DFT results

| compound | space group | functional | formation energy from the elements [eV per atom] |
|---|---|---|---|
| RbNa2SbO4 | I-42m | r2SCAN+D3(BJ) | -1.78 |